[r²SCAN] PbGa2O4 (Ama2): modulus of elasticity in shear = 34.1 GPa, modulus of elasticity in tension = 87.5 GPa, ν = 0.28, density ρ = 6.43 g/cm³, bulk modulus −V(∂P/∂V) = 66.3 GPa, universal anisotropy index A^U = 0.25